First-principles data

According to PBE+U, AlFeSr₂O₅ [#46] has a maximum local spin moment of 4.220 μ_B.